* tetragonal Al2BeS4 (space group I-42m, No. 121): r2SCAN density-of-states mass of conduction electrons 0.42 m_0, effective density of states in the conduction band at 300 K 6.9e+18 cm⁻³, energy difference between the first and second conduction bands 0.68 eV, effective mass of holes 2.3 m_0, valence band DOS mass 9.3 m_0, effective density of states in the valence band at 300 K 7.1e+20 cm⁻³
* LiIO3 (space group Pna21): r2SCAN distance to the convex hull 0.0 meV/atom, E_coh 3.27 eV per atom, mass density 4.24 g/cm^3, formation enthalpy with spin-orbit coupling -0.985 eV per atom [experiment: LiIO3 (P63): formation enthalpy = -120.31 kcal/mol (298 K); LiIO3 (α, P63): density = 4.488 g/cm³ (single crystal)]
* Ni(IO3)2·4H2O (space group P21/c): r2SCAN+rVV10 elastic constant C44 17.7 GPa, elastic constant C55 15.3 GPa, elastic constant C66 23.6 GPa, elastic constant C15 -0.2 GPa, elastic constant C25 -2.7 GPa, elastic constant C35 -5.4 GPa
* Fe2Ni3 (space group C2/m): r2SCAN slope of ln(magnetic moment) vs. ln(volume) 0.48, B 199 GPa
* monoclinic Fe2La5 (space group C2/c, No. 15): r2SCAN magnetization M 0.00 μB per atom
* tetragonal Ir4CoY2Si3 (space group P-4m2, No. 115): r2SCAN m(Y) -0.05 μB, m(Co) 2.02 μB
* LaZr2F11 (space group Ibam): r2SCAN shifted to the HSE06 gap refractive index at 589 nm for light polarized along a 1.51, refractive index for 589 nm light polarised parallel to the b-axis 1.52, refractive index along the c axis at 589 nm 1.50
* monoclinic WSnO4 (space group P2/c, No. 13): HSE06 calculated band gap 3.10 eV [experiment: WSnO4 (β, P213): band gap = 2.7 eV (approximate)]
* La3Ag3Ga8 (space group Immm): r2SCAN (ρλ)_max (worst transport axis) 54.5 ×10⁻¹⁶ Ω m²
* monoclinic InAg2Sr2 (space group C2/c, No. 15): r2SCAN (remark: metallic, and in good metals electrons carry most of the heat) bulk-to-shear modulus ratio 2.43, longitudinal sound velocity 3.23 km s⁻¹, speed of sound (transverse waves) 1.67 km s⁻¹, average sound velocity 1.86 km s⁻¹, TD 182 K, κ_min 0.39 W/m·K
* monoclinic SnHgLiI3 (space group P2_1/m, No. 11): r2SCAN+rVV10 electric field gradient Vzz at Li 0.034 ×10²¹ V/m², ηQ(Li) 0.57, modulus of the lithium nuclear quadrupole coupling e²Qq/h 0.032 MHz, maximum lithium nuclear quadrupole resonance (NQR) frequency 0.017 MHz, electric field gradient Vzz at Sn 2.36 ×10²¹ V/m², ηQ(Sn) 0.27
* Zr2FeAu (space group P4/mmm): r2SCAN CIELAB lightness L* 75, CIELAB a* 0.00, color parameter b* 2, chroma C* 2